crystal & space group & case & functional & remark & double donor level (2+/+) above E$_{v}$ [eV] & double donor level (2+/+) below E$_{c}$ [eV] & donor level (+/0) above E$_{v}$ [eV] & donor level (+/0) below E$_{c}$ [eV] & acceptor level (0/-) above E$_{v}$ [eV] & acceptor level (0/-) below E$_{c}$ [eV] \\
\hline
B4C & Cm & interstitial Fe & r2SCAN with HSE06 band edges & a lower state may be missing; less sure for a partly filled d or f shell; the host's gap may be too narrow & 0.42 & 3.38 & 1.83 & 1.97 & 2.82 & 0.98 \\